Simulation summary

PBEsol on HSE06 geometries gives a nearest-neighbor H_i–Si_La pair in A-type La2O3 (charge +1, spin 1/2, about C1 symmetry, nucleus: La with 7 O at 2.32 to 2.86 Å, 3.79 Å from the atom with the most spin) (remark: hardly checked against measurements for such a metal; this charge is never the stable one; probably depends on the cell's size; the orbital term is left out, and may be large; the isotropic part lacks core polarization) an isotropic hyperfine constant a_iso of ¹³⁹La of 85.1 MHz and an axial component T of the ¹³⁹La A-tensor (A∥ = a_iso + 2T) of 5.55 MHz.